Within TM, Zr<sub>8</sub>FeNiCo<sub>2</sub> [P422, tetragonal] is found to have an atomic volume of 18.1 Å^3/atom.
Hf<sub>3</sub>CN<sub>2</sub> [P-3m1, trigonal] was studied in DFT (LDA), where its atomic volume equals 11.4 Å^3/atom.